When L12 Pt3Zn is calculated with PET-OMat-S (machine-learned potential), the ΔE_f is -0.33 eV atom⁻¹.
We ran PW91 on cristobalite-like BPO4 (at 4.5 GPa) and found that its effective mass of electrons is 0.58 m₀.